* ZnGaAlGeN4 (Pc): HSE06 calculated direct band gap 3.72 eV, density 5.44 g/cm³, decomposition energy (negative if stable) 4 meV/atom
* AlGe8Sb (Imm2): HSE06 calculated direct band gap 0.75 eV